Computed values

The (110) surface of Ca3Au4Ge2 (C2/m) (8.2 Å film) was studied in WC (remark: doubtful: it includes the strain energy of another functional's geometry), where its specific surface energy equals 1.01 J m-2.
Within WC, the (001) surface of TlCO2H (Pnna) (8.7 Å film) is found to have an electron affinity χ of 3.00 eV.
Within PBEsol, Cs$_{2}$NaTiCl$_{6}$ (110) (Fm$\bar{3}$m) (7.3 Å thick film) is found to have a net magnetization of 0.10 μB per atom.
Within HSE06, a (100)-oriented slab of SrScP (about 10 Å thick, orientation given in the ordered crystal's axes, with tin in place of the outermost scandium) is found to have an average DOS within approximately ±0.2 eV of the Fermi level of 0.613 states/eV per atom.
Neutral $\mathrm{v_{Cl}}$ (next to 2 Mg and 1 Mn) in MgMn$_{2}$Cl$_{6}$ (C2/m) (supercell of 36 atoms) was studied in r²SCAN+rVV10 (remark: not the ground state; doubtful: the run may have ended in a false, metastable or unconverged electronic or spin state), where its mean outward displacement of first-shell atoms from the defect site equals 0.349 Å and its max. displacement of host atoms equals 0.516 Å.
Within PBEsol, LiS (Fmmm) is found to have a directionally averaged hole effective mass (harmonic mean) of 0.775 m_e.
Ti$_{2}$Si$_{2}$MoC$_{5}$ (P3m1) was studied in r2SCAN, where its average DOS within approximately ±0.4 eV of the Fermi level equals 0.309 states/eV per atom.
Within HSE12, Ca$_{2}$CrNbO$_{6}$ (010) (P2$_{1}$/c) (11.0 Å thick film) (remark: not the ground state) is found to have an electron affinity χ of 2.62 eV.
A neutral Ga vacancy (next to 2 N) in Ga4Al4N5As3 (Cm) (32-atom cell, from the pure elements) was studied in r²SCAN+SOC, where its defect formation energy equals 0.91 eV.
CaIrNiP$_{2}$ (100) (I$\bar{4}$m2) (7.9 Å thick film) was studied in LDA, where its workfunction equals 4.19 eV.
Within WC, $\mathrm{Ru_{Pb}}$ in tetragonal lead titanate (P4mm) (sublattice concentration 1/8) is found to have a net spin magnetization integrated over the cell of 2 μ_B and a max. atomic spin moment m$_{s}$ of 1.196 μ_B.
Within r²SCAN+rVV10, the (100) surface of HfCoSi2 (Cmcm) (9.3 Å film) is found to have a specific surface energy of 2.22 J m-2.
Within PBEsol, ScAgGa (10$\bar{1}$0) (P$\bar{6}$2m) (6.4 Å thick film) is found to have an average DOS within approximately ±0.2 eV of the Fermi level of 0.969 states/eV per atom.
Within LDA, NiNb$_{2}$S$_{6}$ (C2/m) is found to have an average DOS within approximately ±0.2 eV of the Fermi level of 0.192 states/eV per atom.
Neutral $\mathrm{Ga_{As}}$ (site 1 of 3) in Ga$_{6}$NP$_{2}$As$_{3}$ (C2) (supercell of 36 atoms) was studied in PBEsol, where its mean outward displacement of first-shell atoms from the defect site equals 0.006 Å and its max. displacement of host atoms equals 0.155 Å.
$\mathrm{Si_{N}}$ (next to 1 In and 5 Sc) in Sc$_{2}$InN$_{3}$ (P4/nmm) (x_Si = 8.33%) was studied in HSE06, where its computed energy separation between the highest filled and lowest empty states equals 0.000 eV.
Br substituting for Te (site 1 of 3) in WMoSeTe3 (Pmm2) (1 in 12) was studied in HSE06 (remark: doubtful: it includes the strain energy of another functional's geometry), where its energy of substitution equals 1.00 eV.
CdZn$_{4}$SSe$_{4}$ (I$\bar{4}$m2) was studied in PBEsol, where its formation enthalpy equals -0.66 eV per atom.
Within MS0, RuIr (Cm) is found to have an average DOS within approximately ±0.4 eV of the Fermi level of 0.904 states/eV per atom.
ScHI$_{2}$ (R3m) was studied in PET-OMat-S+D3(BJ) (machine-learned potential), where its mean atomic volume equals 22.9 Å³ per atom.
Within MACE-MPA-0 (machine-learned potential), Mg2CoIrSn2 (P-4m2) is found to have a Voigt–Reuss–Hill shear modulus of 20.15 GPa, a Hill-averaged Young's modulus of 55.46 GPa, an enthalpy of mixing ΔH$_{mix}$ from the P4/nmm end members MgCoSn and MgIrSn of 2.887 meV atom⁻¹ and a ν (Hill average) of 0.376.
BaGeP2 (I-42d) was studied in r2SCAN, where its directionally averaged hole effective mass (harmonic mean) equals 0.406 m_e, its Voigt–Reuss–Hill shear modulus equals 25.64 GPa, its Hill-averaged Young's modulus equals 65.97 GPa, its C$_{11}$ equals 113.2 GPa, its C$_{12}$ equals 51.59 GPa and its C$_{13}$ equals 30.70 GPa.
Zr$_{2}$CoNi (P2$_{1}$/m) was studied in SevenNet-0 (machine-learned potential), where its mean atomic volume equals 16.6 Å³ per atom.
Ir7SbSi10 (P1) (far pair) was studied in r2SCAN (remark: doubtful: the reference from which the result counts may be unsound), where its pair interaction energy (negative = attractive) equals -0.770 eV.
TiSi$_{4}$C$_{5}$ (Imm2) was studied in r2SCAN, where its computed max. energy gap near E$_{F}$ equals 1.535 eV and its computed energy separation between the highest filled and lowest empty states equals 1.535 eV.
The (11-20) surface of LiSrP (P-6m2) (4.2 Å film) was studied in r²SCAN+D4+SOC, where its computed band-gap energy equals 0.00 eV.
Neutral $\mathrm{v_{Zr}}$ (3-fold site) in Zr$_{4}$CuN$_{2}$ (P2$_{1}$/m) (supercell of 28 atoms) was studied in PBEsol, where its average DOS within approximately ±0.4 eV of the Fermi level equals 0.582 states/eV per atom.
A neutral Cu vacancy in CuGa4Al (I4/mcm) (24-atom cell) was studied in r2SCAN, where its mean outward displacement of first-shell atoms from the defect site equals -0.090 Å and its max. displacement of host atoms equals 0.109 Å.
MgAu$_{2}$Zn$_{5}$ (C2/m) was studied in HSE12s+SOC, where its computed band-gap energy equals 0.00 eV.
Within r2SCAN, Ti$_{5}$In (010) (Amm2) (7.3 Å thick film) is found to have an average nearest-neighbor distance of 2.721 Å, a z$_{max}$ − z$_{min}$ of the slab's atomic positions of 6.120 Å and a shortest nearest-neighbor distance of 2.643 Å.
Within HISS+SOC, cesium tribromide (010) (Pnma) (9.8 Å thick film) is found to have an ionization potential of 7.10 eV.
Within OFR2, neutral $\mathrm{Al_{i}}$ in La$_{2}$Ir$_{3}$CuAl$_{4}$ (C222) (30-atom supercell, referenced to the pure elements) (remark: doubtful: it includes the strain energy of another functional's geometry) is found to have a defect formation energy of 1.21 eV.